With r2SCAN, we obtain for rhodium at the coincidence-lattice interface of copper (111) with the (0001) face of β-phase Si₃N₄ (solute at its lowest-energy site, one per 0.50 nm², with Si₃N₄ strained -0.3% and -0.3% to fit a 9:1 surface-cell match at 0° rotation) (remark: an idealized interface, with no sites tried inside the Si3N4) a distance between the rhodium solute and its closest nitrogen neighbor of 2.10 angstrom, a distance between the rhodium solute and its closest silicon neighbor of 2.35 angstrom, a distance between the rhodium solute and its closest copper neighbor of 2.49 angstrom, a net Bader charge of the Rh solute of -0.43 e, a Hirshfeld-partitioned magnetic moment of solute Rh of 0.00 μ_B and a Voronoi atomic volume of segregated Rh of 12.6 Å³.